Computed values

[HSE06 ΔSCF on r2SCAN geometries] amorphous In-Ga-Zn oxide (In:Ga:Zn = 1:3:2), In atom (with a share of the trapped electrons; neighbours O at 2.20, 2.23, 2.25 and 2.27 Å; nearest metal Ga at 2.69 Å; 4.38 Å from the defect) at interstitial H (charge -1; as a hydroxyl; nearest metals Ga at 2.4 Å, Ga at 2.7 Å, Ga at 2.7 Å, Zn at 2.7 Å and Zn at 2.7 Å) (remark: not checked against measurements; a learned potential made the glass; metals trap two of the electrons, and in HSE06 such forms are almost never as stable as charge +1; includes a lasting rearrangement of the glass; without the cell's charged background, about 0.2 eV higher per unit of positive charge): In 3d XPS binding energy shift vs. the mean over In atoms in the defect-free film = -0.02 eV
[LAK ΔSCF on r2SCAN geometries] a-InGaZnO (In:Ga:Zn = 4:1:1), In atom (neighbours O at 2.07, 2.09, 2.11, 2.14 and 2.15 Å; nearest metal In at 2.96 Å; 2.2 Å from the defect) at an O vacancy (charge +2; the missing O was bonded to 4 In; nearest metals In at 2.2 Å, In at 2.5 Å, In at 2.5 Å, In at 2.6 Å and In at 3.1 Å) (remark: not checked against measurements; a learned potential made the glass; without the cell's charged background, about 0.2 eV higher per unit of positive charge): In 3d XPS binding energy shift vs. the mean over In atoms in the defect-free film = 0.50 eV
[r2SCAN ΔSCF] a-In-Ga-O (cation ratio In:Ga = 2:1), In atom (neighbours O at 2.11, 2.15, 2.19, 2.19 and 2.26 Å; H at 1.88 Å; nearest metal Ga at 3.05 Å; 1.88 Å from the defect) at an O vacancy holding one H (charge -1; as H on metal; the missing O was bonded to 4 In; nearest metals In at 2.1 Å, In at 2.2 Å, In at 2.3 Å, In at 2.4 Å and Ga at 2.7 Å) (remark: not checked against measurements; a learned potential made the glass; it may ionize in a larger cell; metals trap two of the electrons, and in HSE06 such forms are almost never as stable as charge +1; without the cell's charged background, about 0.2 eV higher per unit of positive charge): In 3d XPS binding energy shift vs. the mean over In atoms in the defect-free film = -0.31 eV
[r2SCAN ΔSCF on HSE06 geometries] a-Al2O3/bixbyite In2O3(001), In atom (bonded to 5 O at 2.06 to 2.22 Å and 1 Cl at 2.45 Å; bonded to the added Cl; 4.0 Å into the bixbyite In2O3 from the interface) at an O vacancy with added Cl (charge +1; 2.5 Å into the bixbyite In2O3 from the interface) in a stack (remark: atoms' shifts narrowly missed their lab check; one small model of the interface; includes a wider rearrangement of the stack): In 3d BE shift vs. the same atom without the defect = 0.50 eV
[PBEsol ΔSCF on HSE06 geometries] amorphous Al2O3/amorphous InGaZnO4 heterostructure, In atom (bonded to 4 O at 2.11 to 2.19 Å and 1 S at 2.57 Å; bonded to the added S; 0.8 Å into the amorphous Al2O3 from the interface) at an O vacancy with added S (charge +2; 1.6 Å into the amorphous InGaZnO4 from the interface) in a stack (remark: atoms' shifts narrowly missed their lab check; one small model of the interface): In 3d BE shift vs. the same atom without the defect = 0.46 eV, initial-state contribution to the In 3d core-level shift relative to the same atom without the defect = 0.66 eV, final-state component of the In 3d CLS vs. the same atom in the defect-free cell = -0.20 eV
[LAK ΔSCF on r2SCAN geometries] amorphous In2O3, metal atom (of those within 4 Å) whose 1s level changes most at interstitial H (charge +1) (remark: not checked against measurements; a learned potential made the glass; without the cell's charged background, about 0.2 eV higher per unit of positive charge; some sites aren't minima in HSE06; some sites include a lasting rearrangement of the glass): average In 3d binding energy shift for 29 sites occupied by In, with respect to the In average in the defect-free film = 0.28 eV, lowest shift in In 3d core-electron binding energy (ΔCEBE) among 29 indium sites, measured from the indium mean in the defect-free film = -0.15 eV, In 3d BE shift vs. the defect-free film's In mean (highest of 29 sites occupied by In) = 0.86 eV, mean In 3d binding energy of the 13 sites bound to 5 O minus that of all In atoms in the defect-free film = 0.29 eV, mean In 3d binding energy of the 14 sites bound to 6 O minus that of all In atoms in the defect-free film = 0.21 eV
[HSE06 ΔSCF] amorphous HfO2 on amorphous In2O3, In atom (bonded to 5 O at 2.07 to 2.24 Å; 3.1 Å from the defect's centre; 3.3 Å into the amorphous In2O3 from the interface) at an O vacancy with added N (charge +4; spin moment 1 μB; 0.3 Å into the amorphous In2O3 from the interface) in a stack (remark: atoms' shifts narrowly missed their lab check; one small model of the interface; the mean of any spin-split line; includes a wider rearrangement of the stack; atoms move off their sites): In 3d BE shift vs. the same atom without the defect = 0.95 eV
[LAK ΔSCF on r2SCAN geometries] amorphous In-Ga-Zn oxide (In:Ga:Zn = 2:1:3), In atom (neighbours O at 2.06, 2.09, 2.21, 2.36 and 2.41 Å; H at 1.86 Å; nearest metal Zn at 3.11 Å; 1.86 Å from the defect) at interstitial H (charge -1; as H on metal; nearest metals In at 1.9 Å, In at 2.5 Å, In at 2.5 Å, Zn at 2.5 Å and Ga at 2.7 Å) (remark: not checked against measurements; a learned potential made the glass; usually not the lowest form at this charge; without the cell's charged background, about 0.2 eV higher per unit of positive charge): In 3d XPS binding energy shift vs. the mean over In atoms in the defect-free film = -0.27 eV
[HSE06 ΔSCF on r2SCAN geometries] a-InGaZnO (In:Ga:Zn = 3:2:1), In atom (with a share of the trapped electrons; neighbours O at 2.18, 2.18, 2.19 and 2.37 Å; nearest metal Ga at 2.68 Å; 1.85 Å from the defect) at an O vacancy holding one H (charge -1; as H on metal; the missing O was bonded to 1 In, 2 Ga and 1 Zn; nearest metals Ga at 1.8 Å, In at 1.9 Å, Ga at 2.3 Å, Zn at 2.3 Å and Ga at 3.5 Å) (remark: not checked against measurements; a learned potential made the glass; metals trap two of the electrons, and in HSE06 such forms are almost never as stable as charge +1; without the cell's charged background, about 0.2 eV higher per unit of positive charge): In 3d XPS binding energy shift vs. the mean over In atoms in the defect-free film = -0.16 eV
[r2SCAN ΔSCF] a-In-Zn-O (cation ratio In:Zn = 2:1), In atom (neighbours O at 2.06, 2.13, 2.20 and 2.21 Å; H at 1.77 Å; nearest metal Zn at 3.24 Å; 1.77 Å from the defect) at an O vacancy holding two H (charge +2; as one H on metal and a hydroxyl; the missing O was bonded to 4 In; nearest metals In at 2.1 Å, In at 2.3 Å, In at 2.3 Å, In at 2.7 Å and Zn at 3.7 Å) (remark: not checked against measurements; a learned potential made the glass; without the cell's charged background, about 0.2 eV higher per unit of positive charge): In 3d XPS binding energy shift vs. the mean over In atoms in the defect-free film = 0.17 eV
[LAK ΔSCF on r2SCAN geometries] amorphous In-Ga-Zn oxide (In:Ga:Zn = 2:3:1), In atom (neighbours O at 2.08, 2.10, 2.11, 2.13 and 2.16 Å; nearest metal Ga at 2.88 Å), defect-free, quenched sample 8 (remark: not checked against measurements; a learned potential made the glass): In 3d XPS binding energy shift vs. the mean over In atoms in the defect-free film = -0.29 eV
[PBEsol ΔSCF on HSE06 geometries] amorphous Al2O3/amorphous In3GaZn2O8 heterostructure, In atom (bonded to 5 O at 2.04 to 2.48 Å; 4.1 Å from the defect's centre; 1.1 Å into the amorphous In3GaZn2O8 from the interface) at an O vacancy with added H (charge +3; 1.2 Å into the amorphous In3GaZn2O8 from the interface) in a stack (remark: atoms' shifts narrowly missed their lab check; one small model of the interface; includes a wider rearrangement of the stack; atoms move off their sites; the passivant doesn't stay bonded at the defect; a final state kept from drawing electrons into an empty level): In 3d BE shift vs. the same atom without the defect = 0.82 eV, initial-state contribution to the In 3d core-level shift relative to the same atom without the defect = 0.99 eV, final-state component of the In 3d CLS vs. the same atom in the defect-free cell = -0.17 eV